C49 TiSi<sub>2</sub> (r²SCAN meta-GGA geometry, axes labelled b, c, a from longest to shortest) was studied in r2SCAN + Boltzmann transport with a constant mean free path (remark: this method missed its lab check; a component's sign depends on the scattering that is assumed; the bands' parts of the mean Hall coefficient nearly cancel, so unequal scattering could change even its sign; so anisotropic that a polycrystal's value can lie far from the mean), where its 295 K ordinary Hall coeff. (low field, B along a, − for electrons, + for holes) equals -8.47 ×10⁻¹⁰ m³/C, its normal Hall coefficient at 295 K (low field along b, negative for n-type conduction) equals 0.409 ×10⁻¹⁰ m³/C, its low-field ordinary Hall coeff. (295 K, B ∥ c, n-type negative) equals -1.77 ×10⁻¹⁰ m³/C and its ordinary ⟨R<sub>H</sub>⟩ (295 K, B → 0, orientation average) equals -3.28 ×10⁻¹⁰ m³/C.

Within LAK on r2SCAN geometries, an O atom (bonded to 4 In; 3.29 Å from the defect) at an O vacancy holding two H (charge +2; as one H on metal and a hydroxyl; the missing O was bonded to 4 In; nearest metals In at 2.1 Å, In at 2.2 Å, In at 2.3 Å, In at 2.6 Å and In at 3.6 Å) in amorphous In-Ga oxide (In:Ga = 2:1) (remark: such values missed their lab check; a learned potential made the glass) is found to have a ¹⁷O quadrupolar coupling constant C_Q of -1.94 MHz.

Within HISS, amorphous indium gallium zinc oxide (In:Ga:Zn = 3:1:2 in atomic ratio) with interstitial hydrogen (sample average) (remark: a learned potential made the glass; not checked against measurements) is found to have a charge transition level ε(+1/-1) below the CBM using the lowest-energy site of each charge state (-1 state restricted to the hydride) of -0.65 eV.

Within transition-state theory on ωB97M-V//r2SCAN+rVV10, the reaction O-H* + HfCp2Cl2 → O-Hf(C5H5)Cl2* + CpH (HfCp2Cl2 = dichlorobis(cyclopentadienyl)hafnium) at a full inhibitor layer of acetic acid (bound by AcOH + OH* → C2H3O2* + H2O; 6.7 per nm²), less one molecule per cell, on a-HfO<sub>2</sub> (6.7 OH/nm²) (10 Pa gas pressure, 1.19 nm² cell) (remark: not checked against measurements; a surface atom is drawn up, over an unknown barrier; from a constrained structure, not a true saddle; one patch of a glass that a learned potential made; the true top may be higher; with estimated vibrations) is found to have a lg(r<sub>net</sub> / s⁻¹) per site, competing pathways excluded, T = 150 °C of -9.6, a lg(r<sub>net</sub> / s⁻¹) per site, competing pathways excluded, T = 250 °C of -8.2 and a lg(r<sub>net</sub> / s⁻¹) per site, competing pathways excluded, T = 350 °C of -7.2.

the reaction Me-amd* + CH3OH* → HMe-amd* + CH3O* on Ru(10-11) (HMe-amd: N,N'-dimethylacetamidine, Me-amd: N,N'-dimethylacetamidinate) was studied in r2SCAN+rVV10//rev-vdW-DF2 (remark: not checked against measurements), where its ΔE<sub>r</sub> (each adsorbed species calculated separately) equals -0.51 eV.

Within PBEsol ΔSCF on r2SCAN geometries, carbon substituting for lanthanum in hexagonal La<sub>2</sub>O<sub>3</sub> (P-3m1, #164) (charge +1, on the O site with 4 La at 2.37 to 2.45 Å, atom: O with 1 C at 1.31 Å and 3 La at 2.68 to 2.98 Å, 1.3 Å from the defect) (remark: such values missed their lab check) is found to have an O 1s core-level shift relative to the same site in the perfect crystal of 2.24 eV and an O 1s core-level shift with respect to the site-averaged pristine bulk value of 2.37 eV.

Chlorine substituting for phosphorus in zincblende BP (F-43m, #216) (μ<sub>i</sub> = μ<sub>i</sub>(pure element) for every species) was studied in HSE06 hybrid DFT (remark: not checked against measurements), where its ΔH<sub>f</sub> (E<sub>F</sub> = E<sub>VBM</sub> + E<sub>g</sub>/2) equals 4.92 eV, its lowest-formation-energy charge state at midgap equals 1 e, its formation energy at the VBM for charge state +2 equals 3.19 eV, its formation energy at the VBM for charge state +1 equals 3.94 eV and its formation energy at the VBM for charge state 0 equals 5.32 eV.

Within r2SCAN meta-GGA, La dissolved interstitially in a-Si:H with 10% H (in the +3 charge state, mean over the most stable site of each cell) (remark: a learned potential made the glass) is found to have a total magnetization of 0 μB.

Interstitial H next to interstitial H in HfZrO4 (Pc) (polar orthorhombic phase, Hf and Zr in alternate (001) planes, charge 0, atom: O with 2 Hf at 2.14 to 2.32 Å and 2 Zr at 2.18 to 2.20 Å, 2.3 Å from the defect) was studied in HSE06 ΔSCF on r2SCAN geometries (remark: such values missed their lab check), where its O 1s core-level shift relative to the same site in the perfect crystal equals -0.17 eV and its O 1s core-level shift with respect to the site-averaged pristine bulk value equals 0.06 eV.

Within r2SCAN meta-GGA, an O atom (neighbours Zn at 1.95 Å (which has 4 O), Zn at 1.95 Å (4 O), Zn at 2.02 Å (4 O), In at 2.26 Å (6 O); 2.46 Å from the defect) at an O vacancy holding two H (charge +1; as two H on metals; the missing O was bonded to 2 In and 1 Ga; nearest metals Ga at 1.7 Å, In at 2.1 Å, Zn at 3.1 Å, In at 3.3 Å and Zn at 3.3 Å) in a-InGaZnO (In:Ga:Zn = 5:1:6) (remark: a learned potential made the glass; the structure isn't a minimum in HSE06; this form is never the stable one in HSE06) is found to have a s-projected atomic spin population (PAW sphere) of 0.005 electrons and an atomic p spin population (PAW sphere) of 0.098 electrons.

Within r2SCAN+rVV10, Y/Ta co-substituted Pca2₁ ZrO<sub>2</sub> (Y on 3.12% of cation sites, Ta on 3.12% of cation sites) (0 GPa, Zr<sub>30</sub>YTaO<sub>64</sub> quasirandom supercell, single configuration) is found to have an ECN of Y of 6.8, a mean bond distance of Y to its bonded neighbours of 2.262 angstrom, an ECN of Zr of 6.7, a mean bond distance of Zr to its bonded neighbours of 2.146 angstrom, an ECN of Ta of 6.5 and a mean bond distance of Ta to its bonded neighbours of 2.046 angstrom.

The reaction S(g) → S(surface) on S-covered RuAl(110) at a coverage of 1.0 S atoms/nm², starting from the clean surface (cell area 1.00 nm²) was studied in rev-vdW-DF2//r2SCAN+rVV10 (remark: r2SCAN+rVV10 missed its lab check; r2SCAN+rVV10's magnetism here may be an artefact), where its mean differential reaction energy over the range from zero to this coverage equals -5.36 eV.

Within RPBE//rev-vdW-DF2, *IrHCl2 + *H → *IrCl2 + *H2 on Ir(111) (remark: only an estimate, as no saddle converged) is found to have an activation barrier from reactants adsorbed at infinite separation of 1.22 eV.

Within HSE06+D3(BJ)//r2SCAN+rVV10, a 4-atom Sb cluster on the bare GaN(10-10) surface (most stable structure located, not reacted with the substrate) (remark: the same calculation in r2SCAN+rVV10 missed its lab check) is found to have an energy gain per atom on clustering of isolated adatoms (positive if clustering is favorable) of 1.03 eV, an energy released per atom on forming the adsorbed cluster from free gas-phase atoms (positive if exothermic) of 3.53 eV and an energy cost of dividing into two surface-bound clusters with 2 and 2 atoms of 0.94 eV.

the first transition state in the aqueous cleavage of the Si-Si bond of SiH-Si at a corner of a ten-atom cage cut from silicon and capped with H, as on a (111) face (a cluster model of silicon) by HF2⁻ (3 further explicit waters, etchant at 1 mol/L, associative path; at this point: Si-F forms and 2 H transfers) was studied in B3LYP-D4/C-PCM, where its Si-Si bond distance (bond to the leaving group) equals 2.344 angstrom, its magnitude of the unstable-mode frequency equals 154 cm^-1, its length of the forming Si–F bond equals 2.152 angstrom and its ∠(forming bond, bond to LG) equals 85 deg.

the gas-phase dissociative ionization e⁻ + Mo(NtBu)Cl → MoCl⁺ + NtBu + 2 e⁻ was studied in r2SCAN-D4//ωB97X-D3(BJ) (remark: not checked against measurements), where its thermochemical threshold E<sub>th</sub>(0 K) equals 12.87 eV.